Computed values

At the DFT-LDA level, a (11-20) film of PdAgSn2 (about 10 Å thick) shows a density of states within about 0.2 eV of the Fermi level of 0.439 states/eV per atom.

At the hybrid DFT (HSE06) level, ZrTi2Nb6(010) surface (C2/m) (film thickness 9.2 Å) shows a density of states within about 0.2 eV of the Fermi level of 1.018 states/eV per atom.

At the DFT (PBEsol) level, Ti3CuAl2(001) surface (P2/m) (film thickness 20.5 Å) shows a density of states within about 0.2 eV of the Fermi level of 1.083 states/eV per atom.

At the hybrid DFT (HSE06) level, a (110) film of Zr2NbIn (about 12 Å thick, with Sn for the outermost In) shows a density of states within about 0.2 eV of the Fermi level of 0.841 states/eV per atom.

At the DFT (r2SCAN) level, the (010) surface of Au4GeBi2 (P21/m) (9.2 Å film) shows a density of states within about 0.2 eV of the Fermi level of 0.373 states/eV per atom.

At the DFT (r2SCAN) level, Au3Cu7 (C2/m) shows a density of states within about 0.2 eV of the Fermi level of 0.271 states/eV per atom.

At the hybrid DFT (HSE06) level, NiHfAs2 (P4/nmm) shows a density of states within about 0.2 eV of the Fermi level of 0.253 states/eV per atom.

At the DFT (PBEsol) level, Zr3Ti2Ag (P4/mmm) shows a density of states within about 0.2 eV of the Fermi level of 1.187 states/eV per atom.

At the HSE03 level, Ca2ScO3(001) surface (Immm) (film thickness 19.7 Å) shows a density of states within about 0.2 eV of the Fermi level of 0.261 states/eV per atom.

At the DFT (r2SCAN) level, a thin (100)-oriented layer of Hf2In5 (roughly 10 Å in thickness, outermost In sites occupied by Zn) shows a density of states within about 0.2 eV of the Fermi level of 0.727 states/eV per atom.

At the DFT (PBEsol) level, Y4AgAl3(110) surface (P4/mmm) (film thickness 5.0 Å) shows a density of states within about 0.2 eV of the Fermi level of 0.984 states/eV per atom.

According to HISS, Pt5Au (P4/mmm) has a density of states within about 0.2 eV of the Fermi level of 0.884 states/eV per atom.

At the r2SCAN+SOC level, the (010) surface of SrZn2Al5 (Immm) (18.3 Å film) shows a density of states within about 0.2 eV of the Fermi level of 0.332 states/eV per atom.

According to DFT (PBEsol), Hf3Al2(100) surface (P4_2/mnm) (film thickness 7.5 Å) has a density of states within about 0.2 eV of the Fermi level of 1.098 states/eV per atom.

According to DFT (r2SCAN), Y3Sn7 (Cmmm) has a density of states within about 0.2 eV of the Fermi level of 0.370 states/eV per atom.

According to DFT (r2SCAN), Hf2Au3(101) surface (P4/nmm) (film thickness 10.2 Å) has a density of states within about 0.2 eV of the Fermi level of 0.561 states/eV per atom.

At the hybrid DFT (HSE06) level, the (110) surface of TiNb (I4/mmm) (4.9 Å film) shows a density of states within about 0.2 eV of the Fermi level of 1.022 states/eV per atom.

According to N12, NiCu8(001) surface (I4/mmm) (film thickness 5.3 Å) (remark: doubtful) has a density of states within about 0.2 eV of the Fermi level of 0.395 states/eV per atom.

At the DFT (r2SCAN) level, MnFe3(0001) surface (P6_3/mmc) (film thickness 7.8 Å) shows a density of states within about 0.2 eV of the Fermi level of 0.640 states/eV per atom, a spin polarisation near the Fermi level of -47.22 % and a largest spin moment on one atom of 4.103 μB.

According to DFT (r2SCAN), HfCrN(100) surface (P4/nmm) (film thickness 9.3 Å) (remark: doubtful) has a density of states within about 0.2 eV of the Fermi level of 0.316 states/eV per atom, a spin polarisation near the Fermi level of -12.35 % and a largest spin moment on one atom of 3.299 μB.

According to r2SCAN+rVV10, In4GeS3(100) surface (Pmmn) (film thickness 8.3 Å) has a density of states within about 0.2 eV of the Fermi level of 0.401 states/eV per atom.

At the r2SCAN+SOC level, D019 Co3Pt (P6_3/mmc) shows a density of states within about 0.2 eV of the Fermi level of 0.541 states/eV per atom, a largest spin moment on one atom of 1.974 μB and a largest orbital moment on one atom, in size of 0.073 μB.

At the DFT (r2SCAN) level, La3Zn2(101) surface (I4/mmm) (film thickness 11.0 Å) shows a density of states within about 0.2 eV of the Fermi level of 1.107 states/eV per atom.

At the HISS level, Pt2AgB (R3m) shows a density of states within about 0.2 eV of the Fermi level of 0.172 states/eV per atom and a mean Fermi velocity of 9.068 10⁵ m/s.

According to r2SCAN+rVV10, Ba2Au(100) surface (I4/mcm) (film thickness 15.7 Å) has a density of states within about 0.2 eV of the Fermi level of 0.971 states/eV per atom.

According to DFT (PBEsol), the (001) surface of Y3Te2S2 (C2/m) (14.4 Å film) has a density of states within about 0.2 eV of the Fermi level of 0.263 states/eV per atom.

At the N12 level, Sc5AsSe5(100) surface (C2/m) (film thickness 11.4 Å) shows a density of states within about 0.2 eV of the Fermi level of 0.556 states/eV per atom.

At the DFT (r2SCAN) level, Nb2W (I4/mmm) shows a density of states within about 0.2 eV of the Fermi level of 0.957 states/eV per atom and a mean Fermi velocity of 5.350 10⁵ m/s.

According to DFT (PBEsol), NiAuSnSb (P3m1) has a density of states within about 0.2 eV of the Fermi level of 0.427 states/eV per atom, a mean Fermi velocity of 7.288 10⁵ m/s, a shear modulus (Hill average) of 38.12 GPa, a Young's modulus (Hill average) of 102.4 GPa, an elastic constant C11 of 156.7 GPa and an elastic constant C12 of 86.71 GPa.

According to BEEF-vdW, Ra2AuO3(100) surface (Immm) (film thickness 7.7 Å) has a density of states within about 0.2 eV of the Fermi level of 0.221 states/eV per atom.

According to hybrid DFT (HSE06), TaNbCo(110) surface (Fmmm) (film thickness 6.4 Å) has a density of states within about 0.2 eV of the Fermi level of 0.729 states/eV per atom.

At the DFT (r2SCAN) level, a (100) film of MoIr8 (about 8 Å thick ({110} on the underlying cubic axes)) shows a density of states within about 0.2 eV of the Fermi level of 0.940 states/eV per atom.